Q: What does HSE06 hybrid DFT give for CsNpVCl$_6$ (cesium neptunium vanadium chloride) (space group No. 149)?
A: The theoretical direct gap E$_g$^dir is 3.81 eV.

Q: What does HSE06 hybrid DFT give for Cd1 Ge1 K1 P2 (space group No. 2)?
A: The theoretical direct gap E$_g$^dir is 1.78 eV and the theoretical fundamental gap including spin–orbit effects is 1.61 eV.

Task: estimate the HSE06 hybrid DFT result for C2H4O2 (space group Pna21).
Answer: theoretical direct gap E$_g$^dir 7.08 eV and theoretical fundamental gap including spin–orbit effects 7.08 eV

Task: estimate the HSE06 hybrid DFT result for NaSr3Be3(BO3)3F4 (space group R3m).
Answer: theoretical direct gap E$_g$^dir 6.80 eV and theoretical fundamental gap including spin–orbit effects 6.77 eV

Task: estimate the HSE06 hybrid DFT result for AuRhCl4 (space group C2/c).
Answer: theoretical direct gap E$_g$^dir 3.25 eV, theoretical fundamental gap including spin–orbit effects 3.00 eV and theoretical E$_g$^dir (with SOC) 3.09 eV

Task: estimate the HSE06 hybrid DFT result for C$_{12}$H$_{15}$Cl$_2$CoN$_4$O (space group No. 2).
Answer: theoretical direct gap E$_g$^dir 4.06 eV and theoretical fundamental gap including spin–orbit effects 4.03 eV

Task: estimate the GW (G0W0 from r2SCAN) result for Sr$_3$Sn$_2$O$_7$ (strontium tin oxide) (space group No. 63).
Answer: theoretical direct gap E$_g$^dir 4.86 eV, quasiparticle residue at the top of the valence band 0.77, quasiparticle renormalization factor Z at the CBM 0.83, theoretical fundamental gap including spin–orbit effects 4.70 eV and theoretical E$_g$^dir (with SOC) 4.86 eV

Task: estimate the HSE06 hybrid DFT result for BiGaZrO5 (space group C2/c).
Answer: theoretical direct gap E$_g$^dir 3.19 eV, theoretical fundamental gap including spin–orbit effects 2.74 eV and theoretical E$_g$^dir (with SOC) 2.81 eV